Calculated properties

Within DFT-r2SCAN, O vacancy with added F near the amorphous HfO<sub>2</sub>/amorphous In<sub>2</sub>O<sub>3</sub> interface (z = 0.6 Å into amorphous In<sub>2</sub>O<sub>3</sub>, with z = 0 at interface 1) (remark: one site in one model; a lower structure may be missing; not checked against measurements) is found to have a binding energy versus interstitial F 5.8 Å into amorphous In<sub>2</sub>O<sub>3</sub>, positive if bound, p-type limit with E<sub>F</sub> at the a-In<sub>2</sub>O<sub>3</sub> VBM of 0.47 eV, a binding energy versus interstitial F 5.8 Å into amorphous In<sub>2</sub>O<sub>3</sub>, positive if bound, E<sub>F</sub> at the center of the a-In<sub>2</sub>O<sub>3</sub> band gap of 1.40 eV and a binding energy (positive if bound) relative to interstitial F 5.8 Å into the amorphous In<sub>2</sub>O<sub>3</sub>, Fermi level at the CBM of amorphous In<sub>2</sub>O<sub>3</sub> of 1.40 eV.